Computed values

[PET-OMAD-S (machine-learned potential)] HgZn3S4 in P-4m2: average volume per atom = 20.6 Å^3/atom
[hybrid DFT (HSE06)] PbK2I4 in C2/m, no. 12: average volume per atom = 45.3 Å^3/atom
[DFT (PBEsol)] CuPt-ordered GaAlAs2 in R3m: calculated band gap Eg = 0.17 eV
[hybrid DFT (HSE06)] GaHg2CuSe4 in I-42m, no. 121: calculated smallest direct gap = 0.533 eV, directional harmonic mean hole mass ⟨1/mh*⟩⁻¹ = 0.133 m_0
[DFT (r2SCAN)] PtSrP in P6_3/mmc, no. 194 (remark: doubtful): ab-plane electron-phonon resistivity at room temperature = 26.06 μΩ cm, c-axis electron-phonon resistivity at room temperature = 600.1 μΩ cm, λ = 0.738, electronic mean free path ℓ at room temperature = 4.239 nm
[MS0] Ag2CoAl3 in P4/mmm: average volume per atom = 14.4 Å^3/atom
[DFT (r2SCAN)] Ba4N2HBr in R-3m, no. 166, biaxially strained by +1.5% in the (0001) plane: static relative permittivity = 64.3
[PET-MAD-S 1.6+D3(BJ) (machine-learned potential)] PSCl in P3m1, no. 156: softest optical mode frequency at q = 0 (negative if unstable) = 58.33 cm⁻¹
[DFT (r2SCAN)] Ca2RbKAsSb in P4mm, no. 99: ρ = 2.987 g/cm³, avg. NN distance rNN = 3.187 angstrom, lattice constant a = 5.252 angstrom, c-axis lattice parameter = 8.092 angstrom, mean distance between the potassium site and the 14 closest atoms = 4.049 angstrom
[MACE-MPA-0 (machine-learned potential)] Hg4MgSe4Te in I-4m2, no. 119: Voigt–Reuss–Hill shear modulus = 14.25 GPa, Young's modulus E in the Hill approximation = 38.04 GPa, C11 = 63.13 GPa, C12 = 21.15 GPa, C13 = 33.20 GPa, C33 = 45.66 GPa
[DFT (PBEsol)] ZrInF5 in Imm2, no. 44: Voigt–Reuss–Hill shear modulus = 8.73 GPa, Young's modulus E in the Hill approximation = 23.31 GPa, Poisson's ratio (Voigt–Reuss–Hill average) = 0.336, vL (polycrystal) = 3.244 km s⁻¹, polycrystalline transverse sound velocity = 1.613 km s⁻¹
[DFT (PBEsol)] CrTa5 in C2/m, no. 12, +2% strain applied along the [001] axis: average volume per atom = 16.7 Å^3/atom
[DFT (PBEsol)] AgYSe2 in P-42_1m, no. 113: electron band mass = 0.32 m_0
[PBEsol+SOC] GaAuO2 in P6_3/mmc, no. 194: density of states within about 0.2 eV of the Fermi energy = 0.089 states/eV per atom
[HLE17] Mg2BaSb2 in Fddd, no. 70: calculated smallest direct gap = 1.195 eV
[DFT (PBEsol)] IrAlO4 in Cmmm: average volume per atom = 9.8 Å^3/atom
[DFT (PBEsol)] strontium pyrophosphate in C2/m, no. 12, +2.25% [001]/[010] shear strain: static relative permittivity = 8.3; vs lab value: unstrained Sr2P2O7 (α, Pnma): static permittivity = 7.1 (ceramic, at microwave frequency)
[DFT (r2SCAN)] GaHg2CuTe4 in I-4, no. 82: E_f = -0.27 eV atom⁻¹
[r²SCAN+D3(BJ)] Mg2SnO4 in Pbam: average volume per atom = 11.0 Å^3/atom
[rVV10] MoTiWS6 in P3m1, no. 156: density of states within about 0.2 eV of the Fermi energy = 0.218 states/eV per atom, Voigt–Reuss–Hill shear modulus = 31.64 GPa, Young's modulus E in the Hill approximation = 79.72 GPa, C11 = 190.8 GPa, C12 = 58.10 GPa, C13 = 14.67 GPa
[DFT (PBEsol)] HfAsBi in P4/nmm: average volume per atom = 23.2 Å^3/atom
[r²SCAN+SOC] SrNiAuCd in R3m, +4.5% biaxial strain in the (11-20) plane, other dimensions held: density of states within about 0.2 eV of the Fermi energy = 0.487 states/eV per atom, avg. Fermi velocity vF = 5.207 10⁵ m/s
[DD-r²SCANH] wurtzite aluminum antimonide in P6_3mc, no. 186, (0001) in-plane biaxial strain of +1.5%, no out-of-plane cell relaxation: calculated band gap Eg = 1.52 eV; vs lab value: unstrained AlSb (phase not stated): band gap = 1.6 eV (indirect, approximate absorption edge, optical absorption)
[rigid-ion Morse (force field)] TiCaLi2O4 in I-42m, no. 121: Voigt–Reuss–Hill shear modulus = 26.03 GPa, Young's modulus E in the Hill approximation = 71.36 GPa, C11 = 229.5 GPa, C12 = 87.28 GPa, C13 = 65.74 GPa, C33 = 77.55 GPa
[DFT-LDA] CaBi2ZrO6 in R-3: E_f = -2.65 eV atom⁻¹
[optB88-vdW] SnGeS2 in Pm, no. 6: calculated band gap Eg = 0.18 eV
[DFT (r2SCAN)] BiLi3Te4 in Cmmm, no. 65: ρ = 5.755 g/cm³, avg. NN distance rNN = 3.020 angstrom, lattice constant a = 6.895 angstrom, b lattice parameter = 12.18 angstrom, c-axis lattice parameter = 5.085 angstrom, mean distance between the lithium site and the 6 closest atoms = 3.043 angstrom
[PET-OMAD-S (machine-learned potential)] Al2Ti5 in C2/m, no. 12 (remark: without LO-TO splitting): highest phonon wavenumber at q = 0 (without LO–TO splitting) = 318 cm⁻¹
[MACE-MPA-0 (machine-learned potential)] TaNbCo6Al4 in I4/mmm (remark: without LO-TO splitting): highest phonon wavenumber at q = 0 (without LO–TO splitting) = 365 cm⁻¹
[DFT (r2SCAN)] Heusler SnCuRh2: softest optical mode frequency at q = 0 (negative if unstable) = 171.0 cm⁻¹
[DFT-LDA] Sn2Pd5La in I4/mmm, no. 139: average volume per atom = 17.5 Å^3/atom
[DFT (r2SCAN)] AuNbTi2 in Fm-3m, no. 225: average volume per atom = 16.5 Å^3/atom